Calculations on ordered LaZn2In1.5Ga0.5 (P-4m2) with r2SCAN meta-GGA yield an interband ε2 at 3 eV of 16 and an interband ε2 at 5 eV of 6.4. Calculations on PaFr3Te8 (I-42m) with r2SCAN+rVV10 yield a barycentre of the filled part of the Te 5p band referenced to the valence band edge Ev of -2.15 eV. Calculations on V5MoRu2 (I4/mmm) with r2SCAN meta-GGA yield an interband ε2 at 0.5 eV of 63, an interband ε2 at 0.75 eV of 81, an interband ε2 at 1 eV of 53, an interband ε2 at 1.25 eV of 42, an interband ε2 at 1.5 eV of 42 and an interband ε2 at 2 eV of 35. With r2SCAN meta-GGA, we obtain for CaLaIrCu (Amm2) an interband ε2 at 0.5 eV of 35, an interband ε2 at 0.75 eV of 35, an interband ε2 at 1 eV of 19, an interband ε2 at 1.25 eV of 19, an interband ε2 at 1.5 eV of 13 and an interband ε2 at 2 eV of 18. With r2SCAN meta-GGA, we obtain for Ta4CuSi (I422) an electronic density of states at the Fermi level N(EF) of 0.53 per eV per atom. Calculations on C20H24F6N6O2Si (P-1) with r2SCAN+rVV10 yield a mean atoms-in-molecules (AIM) basin volume for N of 13.4 Å^3, a mean atoms-in-molecules (AIM) basin volume for H of 4.5 Å^3, a mean atoms-in-molecules (AIM) basin volume for Si of 2.3 Å^3, a mean atoms-in-molecules (AIM) basin volume for C of 9.5 Å^3, a mean atoms-in-molecules (AIM) basin volume for O of 20.1 Å^3 and a mean atoms-in-molecules (AIM) basin volume for F of 14.8 Å^3. With r2SCAN meta-GGA, we obtain for IrY3C4 (Immm) a mean imaginary part of the interband dielectric function from 800 to 2500 nm of 10. With r2SCAN meta-GGA, we obtain for Ag2F5 (C2/c) a partial DOS of Ag 4d states at EF per eV and Ag atom of 0.53 and a partial DOS of F 2p states at EF per eV and F atom of 0.19. With r2SCAN + SOC, we obtain for AuCr2S4 (Fd-3m) an orbital contribution to the Au magnetic moment with spins oriented along the a axis of 0.051 μ_B and an orbital contribution to the Cr magnetic moment with spins oriented along the a axis of -0.023 μ_B. Calculations on ZnPd2Mg8 (C2/m) with r2SCAN meta-GGA yield an interband ε2 at 3 eV of 6.4 and an interband ε2 at 5 eV of 2.2. Calculations on InMnCaBr5 (C2/c) with HSE06 hybrid DFT yield a theoretical direct gap Eg^dir of 4.12 eV. Calculations on Sr5CaO6 (C2/m) with GW (G0W0@r2SCAN) yield a theoretical band gap of 5.70 eV.